Calculated properties

When orthorhombic V$_{3}$O$_{4}$F$_{2}$ (space group Pmn2$_{1}$, orthorhombic) is calculated with hybrid DFT (HSE06), the max. abs. magnetic moment per V atom (within atomic spheres) is 1.50 μ_B.
When Al$_{2}$CuO$_{4}$ spinel is calculated with DFT (r2SCAN), the interband ε$_{2}$ at 0.5 eV is 3.0, the interband ε$_{2}$ at 0.75 eV is 3.5, the interband ε$_{2}$ at 1 eV is 3.3, the interband ε$_{2}$ at 1.25 eV is 2.9, the interband ε$_{2}$ at 1.5 eV is 0.37 and the interband ε$_{2}$ at 2 eV is 0.64.
We ran r2SCAN+rVV10 on monoclinic TeS$_{2}$O$_{8}$ (space group C2/m, monoclinic) and found that its V$_{zz}$(Te) is 12.1 ×10²¹ V/m², its η of the EFG at Te is 0.62, its V$_{zz}$(S) is -4.76 ×10²¹ V/m², its η of the EFG at S is 0.12, its S quadrupolar coupling magnitude is 7.99 MHz and its position of the highest-frequency peak in the sulfur NQR spectrum is 4.00 MHz.
When monoclinic CrK$_{2}$H$_{2}$F$_{8}$ (space group P2$_{1}$/c, monoclinic) is calculated with r2SCAN+U, the shear modulus G is 12.2 GPa, the elastic modulus (E) is 30.3 GPa, the Poisson's ratio σ is 0.24, the density is 2.68 g/cc, the bulk modulus (K) is 18.4 GPa and the Ranganathan–Ostoja-Starzewski anisotropy index is 0.64.
We ran DFT (r2SCAN) on orthorhombic Pd$_{6}$TiMg$_{5}$ (space group Cmmm, orthorhombic) and found that its Ti 3d PDOS at E$_{F}$ (states/eV/Ti atom) is 1.44 and its Pd 4d PDOS at E$_{F}$ (states/eV/Pd atom) is 0.22.
When orthorhombic SnHgCu$_{2}$Te$_{2}$Se$_{2}$ (space group Fmm2, orthorhombic) is calculated with r2SCAN+rVV10, the interband ε$_{2}$ at 0.5 eV is 5.7, the interband ε$_{2}$ at 0.75 eV is 6.3, the interband ε$_{2}$ at 1 eV is 7.8, the interband ε$_{2}$ at 1.25 eV is 9.4, the interband ε$_{2}$ at 1.5 eV is 9.8 and the interband ε$_{2}$ at 2 eV is 7.0.
We ran DFT (r2SCAN) on tetragonal Ga$_{12}$Hf$_{3}$Sc (space group P4mm, tetragonal) and found that its Ga–Ga nearest-neighbor distance is 2.78 Å, its minimum Hf–Ga interatomic distance is 2.78 Å and its minimum Sc–Ga interatomic distance is 2.78 Å.
We ran DFT (r2SCAN) on orthorhombic GaIrMg (space group I2$_{1}$2$_{1}$2$_{1}$, orthorhombic) and found that its optical dielectric constant (real part, 633 nm) is -4.6 and its imaginary dielectric function ε$_{2}$(633 nm) is 12.
We ran DFT (r2SCAN) on orthorhombic Sn$_{2}$RhLa$_{5}$ (space group Pbam, orthorhombic) and found that its optical dielectric constant (real part, 633 nm) is 2.0 and its imaginary dielectric function ε$_{2}$(633 nm) is 17.
We ran r2SCAN+rVV10 on tetragonal SnKCs$_{2}$Br$_{6}$ (space group I4/m, tetragonal) and found that its E$_{hull}$ is 67 meV atom⁻¹, its cohesive energy of the solid is 3.01 eV atom⁻¹, its density is 3.90 g/cc and its E$_{form}$ (SOC) is -1.526 eV atom⁻¹.
We ran r2SCAN+rVV10 on Ta2CSe2 (space group P-3m1) and found that its Ta 5d PDOS at E$_{F}$ (states/eV/Ta atom) is 0.26, its C 2p PDOS at E$_{F}$ (states/eV/C atom) is 0.049 and its Se 4p PDOS at E$_{F}$ (states/eV/Se atom) is 0.12.
We ran DFT (r2SCAN) on trigonal MgBiLiF$_{6}$ (space group P$\bar{3}$1c, trigonal) and found that its average Bader charge of Li is 0.92 e, its average Bader charge of Bi is 2.30 e, its average Bader charge of Mg is 1.79 e and its average Bader charge of F is -0.83 e.
When monoclinic PdLa$_{3}$Ge$_{3}$ (space group C2/m, monoclinic) is calculated with DFT (r2SCAN), the germanium 4s occupation number per atom is 1.3, the band center ε_4s − E$_{F}$ of occupied Ge states is -8.46 eV, the germanium 4p occupation number per atom is 2.8 and the band center ε_4p − E$_{F}$ of occupied Ge states is -2.37 eV.
We ran DFT (r2SCAN) on orthorhombic Hf$_{2}$AsPS$_{2}$ (space group Imm2, orthorhombic) and found that its interband ε$_{2}$ averaged over 800–2500 nm is 8.3.
We ran r2SCAN+U on monoclinic Cu$_{2}$CaRb$_{3}$F$_{9}$ (space group C2, monoclinic) and found that its Cu quadrupolar coupling magnitude is 128 MHz and its position of the highest-frequency peak in the copper NQR spectrum is 67.3 MHz.
We ran r2SCAN+rVV10 on monoclinic In$_{5}$ZnTe$_{8}$ (space group C2, monoclinic) and found that its C$_{44}$ is 10.5 GPa, its C$_{55}$ is 5.7 GPa, its C$_{66}$ is 10.7 GPa, its C$_{15}$ is 0.5 GPa, its C$_{25}$ is -0.2 GPa and its C$_{35}$ is -0.6 GPa.